According to r2SCAN meta-GGA, TbV4Fe8 [I4/mmm, tetragonal] has a K0 of 134 GPa.
At the r²SCAN+rVV10 level, Pd3AuTe6 [R3] shows a per-atom electron population of the occupied Pd(4d) states of 9.2, an occupied Pd 4d band centre relative to EF of -3.68 eV, a per-atom electron population of the occupied Au(5d) states of 9.6, an occupied Au 5d band centre relative to EF of -4.97 eV, a per-atom electron population of the occupied Te(5s) states of 1.9 and an occupied Te 5s band centre relative to EF of -11.68 eV.
At the r²SCAN+rVV10 level, C4H16Cl2N2O10 [P21/c] shows an electron effective mass at 6° from the a axis of 0.67 m_0, an electron effective mass me* along the b direction of 0.83 m_0 and an electron m* at 6° relative to the a–b plane normal of 1.2 m_0.
According to r2SCAN meta-GGA, YNi4Ga8 [I4/mmm, tetragonal] has a ρ × λ (worst axis) of 16.8 ×10⁻¹⁶ Ω m².
According to r²SCAN+SOC, ordered Ba2Ge0.5Si0.5 [R-3m, rhombohedral] has a SOC-induced valence-band spin splitting of 0.00 meV, a k-linear spin-splitting coefficient of the valence band of 0.00 eV Å, a conduction-band spin splitting of 0.00 meV and a conduction-band spin-splitting coefficient α of 0.00 eV Å.
According to r²SCAN+rVV10, TlLaTeSe [R3m, rhombohedral] has a calculated band gap Eg of 1.5 eV.
At the r2SCAN meta-GGA level, WRh3Zn2 [P4/mmm, tetragonal] shows a CIELAB lightness of 82, a color coordinate a* of -2, a CIE b* of 5 and a C*ab of 6.
According to r2SCAN meta-GGA, SrMg2PtAu [I4mm, tetragonal] has a Fermi-level DOS including spin-orbit effects of 0.38 per eV per atom.